## gas-phase reaction CH2CCHNH2 → CH2CCH + NH2
r2SCAN+rVV10//PBE0-D3(BJ) results
remark: not checked against measurements
ΔH_rxn at 298 K: 302.9 kJ mol⁻¹

## the gas-phase abstraction Sb(N(CH3)2)3 + O → Sb(CH3NCH2)(N(CH3)2)2 + OH
PBE0-D3(BJ)//ωB97X-D3(BJ) results
heat of reaction ΔH at 298 K: -60.4 kJ mol⁻¹